[DFT-r2SCAN] NbW3CN3 (Amm2): density of states within about 0.2 eV of the Fermi energy = 0.346 states/eV per atom
[DFT-HSE06] BaBiO2I (I4mm), +4.5% shear strain between [100] and [001]: calculated band gap = 2.93 eV
[DFT-HSE06] Mn2OSe (I-42d) (remark: not the ground state): lowest optical phonon frequency at Γ (imaginary shown as negative) = 75.61 cm^-1
[MS1] Nb4CN (Cmmm): average volume per atom = 13.9 Å^3/atom